## cubic Ti₄Mn₂O (Fd3̄m), double counting: fixed, bands: r2scan, kelvin: 600
r2SCAN+DMFT at 600 K with a fixed double counting results
magnetic ions' share of the states at the poorer edge of the gap by DMFT, taken as 0 if there is no gap or a wide band sets it: 0.00 %

## cubic SrRu₄O₁₂ (Im3̄)
r²SCAN results
remark: the magnetic order is undecided
largest atomic moment: 0.95 μB
magnetisation: 0.23 T
size of the spin polarisation at Fermi level: 98 %
lead of parallel spins over the best other order: -64 meV per magnetic atom

## orthorhombic CuGeO₃
r2SCAN+U results
shear modulus: 30 GPa
Young's modulus: 76 GPa

## triclinic Gd₃Y₁₃O₂₄ (P1)
r²SCAN results
density: 5.54 g/cm³
energy above competing phases: 1 meV/atom
cohesive energy: 7.19 eV/atom

## tetragonal FePd₆Au (P4/mmm)
r²SCAN results
volume: 15.0 Å³ per atom

## monoclinic Cu₂Be₂O₅ (C2)
r²SCAN results
density: 4.81 g/cm³
energy above competing phases: 76 meV/atom
cohesive energy: 4.88 eV/atom

## Co4B2H (I-42m), double counting: fixed, kelvin: 600
PBEsol+DMFT at 600 K with a fixed double counting results
magnetic ions' share of the states at the poorer edge of the gap by DMFT, taken as 0 if there is no gap or a wide band sets it: 0.00 %

## orthorhombic MnCo₅Al₆ (132) (Cmmm)
r²SCAN results
work function: 4.72 eV

## tetragonal Mg₂WFe (P4/nmm)
r²SCAN results
magnetic moment: 0.00 μB per atom

## tetragonal MgTa₂Mn (P4/nmm)
r²SCAN results
remark: the magnetic order is undecided
largest atomic moment: 3.30 μB
magnetisation: 0.05 T
size of the spin polarisation at Fermi level: 3 %

## orthorhombic MgSiN₂
derived from diffusion Monte Carlo on cohesion (with LDA's fixed nodes) and from the RPA on formation and cohesion (on r2SCAN's orbitals) results
shortfall of the RPA's cohesive energy: 0.19 eV per atom

## rhombohedral V₆Rh₇Bi₇ (R3)
LDA results
remark: the magnetic order is undecided
magnetic moment: 0.10 μB per atom

## monoclinic MnPdSb₆ (C2/m)
r2SCAN+rVV10 results
shear modulus: 35 GPa
Young's modulus: 87 GPa

## TiMn2 (I4/mmm)
r²SCAN results
largest atomic moment: 3.29 μB
magnetisation: 0.00 T
size of the spin polarisation at Fermi level: 0.00 %
lead of parallel spins over the best other order: -120 meV per magnetic atom

## rhombohedral In₃WO₆ (R3)
r2SCAN+U results
bulk modulus: 174 GPa

## rhombohedral YHf₃N₃ (R3̄m)
r²SCAN results
formation energy: -1.69 eV per atom

## rhombohedral MnReN₂ (R3m)
r²SCAN results
density: 10.48 g/cm³
energy above competing phases: 154 meV/atom
cohesive energy: 5.26 eV/atom
states at Fermi level: 0.12 per eV per atom

## Ge5Si3O16 (Cmmm)
r²SCAN results
formation energy: -2.20 eV per atom

## MnFe2O4 (Pm)
r2SCAN+U results
bulk modulus: 172 GPa
lab value: MnFe2O4 (spinel, Fd-3m): bulk modulus = 185 GPa

## monoclinic Fe₂Ni₂PdAs₄ (Cm)
r2SCAN+rVV10 results
remark: the magnetic order is undecided
largest atomic moment: 2.93 μB
size of the spin polarisation at Fermi level: 8 %

## orthorhombic CuSiO₃ (Pmma), double counting: following, bands: pbesol, kelvin: 600
PBEsol+DMFT at 600 K results
magnetic ions' share of the states at the poorer edge of the gap by DMFT, taken as 0 if there is no gap or a wide band sets it: 43 %

## tetragonal Cu₂GaAlS₄ (I4̄)
HSE06 results
calculated least direct gap: 2.61 eV

## hexagonal HfBeSi (P6₃/mmc)
r²SCAN results
formation energy: -0.68 eV per atom

## orthorhombic Mg₃NiU₂Ru₃SbO₂₀ (Cmm2)
r²SCAN results
shear modulus: 82 GPa
Young's modulus: 212 GPa